Computed values

According to hybrid DFT (HSE06), the Si_Ga–Ca_Ga complex in wurtzite GaN in P6_3mc, no. 186 (net magnetization 1 μB (q = +1), 0 μB (q = 0)) (remark: from an extrapolated curve; such values missed their lab check) has a relaxation energy (charge +1, from the geometry of charge 0) of 0.50 eV and a Huang Rhys factor (charge +1, from the geometry of charge 0) of 13.